DFT results

We ran HSE03+SOC on a (100) film of Sc3SiN (about 9 Å thick (on the ordered crystal's own axes), with Lu for the outermost Sc) and found that its density of states within about 0.2 eV of the Fermi energy is 0.698 states/eV per atom.
We ran HISS on Ir replacing In in A15 Nb3In (1 in every 8 substituted) and found that its density of states within about 0.4 eV of the Fermi energy is 0.861 states/eV per atom.
When the (001) LaSeO3F surface (P21/m) (slab thickness = 6.7 Å) is calculated with HSE06, the calculated electronic band gap is 5.78 eV.
When the (010) YSeO3F surface (P21/m) (slab thickness = 14.0 Å) is calculated with r2SCAN, the surface energy is 0.48 J/m^2.
When N replacing O (3-fold site) in Gd7O12 (R-3) (1 in every 24 substituted) is calculated with PBEsol (remark: doubtful), the unit-cell edge length a is 10.04 Å, the c-axis lattice parameter is 9.331 Å, the average distance from the impurity site to the 3 nearest atoms is 2.375 Å and the relative variation of the volume per atom is 0.444 %.
When Cs2H2SSe (P-1) is calculated with MS-B86bl, the direction-averaged hole mass mh (harmonic mean) is 1.626 m_e.
When a neutral interstitial Ne atom in HfZr6In (P-6m2) (supercell size: 24 atoms) is calculated with r2SCAN, the density of states within about 0.4 eV of the Fermi energy is 0.866 states/eV per atom.
We ran LDA on Ca2Mg6Y (P6/mmm) (remark: doubtful: it includes the strain energy of another functional's geometry) and found that its ΔHf is -0.08 eV/atom.